Calculated properties

- Mn5Si3-type Y5Si3: r2SCAN meta-GGA incompressibility 75 GPa
- Ag2MgTiS4 [I-4]: r2SCAN meta-GGA incompressibility 60 GPa
- MgZr3As4 [Cmmm]: r2SCAN meta-GGA incompressibility 107 GPa
- Sc3HfZn4 [P4/mmm]: r2SCAN meta-GGA incompressibility 92 GPa
- Ca2Ir3ZnGa4 [P-4m2]: r2SCAN meta-GGA incompressibility 113 GPa
- Cs2ZrTe3 [Cmcm]: r2SCAN+rVV10 incompressibility 17 GPa
- C2H6O6P2Pu [P21/c]: r2SCAN+rVV10 incompressibility 20 GPa
- Bi6RuO12 [P-1]: r2SCAN meta-GGA incompressibility 81 GPa